At the r²SCAN level, tetragonal pentatitanium trisilicide (I4/mcm) shows a formation energy of -0.78 eV/atom. When Ti5Si3 (P63/mcm) is measured, the formation enthalpy is -138 kcal/mol (298 K).
According to r²SCAN+rVV10, YAl3N4 (Cm) has a formation energy of -1.49 eV/atom.
According to PBE0, triclinic Ca₄ZrTi₃Si₄O₂₀ (P1̄) has a formation energy of -3.22 eV/atom.
At the r²SCAN level, TaAs (P-6m2) shows a formation energy of -0.64 eV/atom.
At the r²SCAN+rVV10 level, monoclinic titanium niobium telluride (TiNbTe₃) (Cm) shows a formation energy of -0.65 eV/atom.
At the r²SCAN+rVV10 level, K2HfWO6 (Fm-3m) shows a formation energy of -2.84 eV/atom.
At the r²SCAN+U level, monoclinic yttrium copper oxide (Y₄Cu₂O₇) (C2/m) shows a formation energy of -3.10 eV/atom.
According to revTPSS, cubic triiron silicide (Pm3̄n) has a formation energy of -0.31 eV/atom. In the lab, Fe3Si (Fm-3m) shows a formation enthalpy of -93.8 kJ/mol, or -0.243 eV/atom (298 K).
At the r²SCAN level, YGeTaO6 (P312) shows a formation energy of -2.92 eV/atom.
At the r²SCAN level, Ta2ZnC (P63/mmc) shows a formation energy of -0.45 eV/atom.
According to r²SCAN, trigonal sodium strontium nitride (Na₂Sr₂N) (P3̄m1) has a formation energy of -0.40 eV/atom.
At the r²SCAN level, orthorhombic zinc thorium sulfide (ZnTh₆S₄) (Cmcm) shows a formation energy of -1.47 eV/atom.
At the r²SCAN level, tetragonal intermetallic Zr₄Zn (I4/mmm) shows a formation energy of -0.10 eV/atom.
At the r²SCANh level, orthorhombic lithium aluminum titanium oxide (LiAlTiO₄) (Pnma) shows a formation energy of -3.15 eV/atom.
At the r²SCAN+rVV10 level, InNbO3 (R-3) shows a formation energy of -2.31 eV/atom.
At the r²SCAN level, Mg2BeAl3 (P63/mmc) shows a formation energy of 0.04 eV/atom.